crystal, symmetry, functional, calculated band gap [eV]
BaGaAlTe4, P4/nbm, DD-r²SCANH+SOC, 1.88